PBEsol+D3(BJ) gives CaInP (space group P3m1) a calculated energy gap of 0.4 eV.
DFT-HSE06 gives Fe2Pd5Pt intermetallic (space group I4/mmm) a calculated energy gap of 0.0 eV.
PBEsol+SOC gives MnIr2 (space group Cmmm) (+3.6% uniaxial strain along [010]) a calculated energy gap of 0.0 eV.
LAK predicts that CaV2O6 (calcium vanadium oxide) (space group C2/m) (+0.5% [001] uniaxial strain) has a calculated energy gap of 3.3 eV.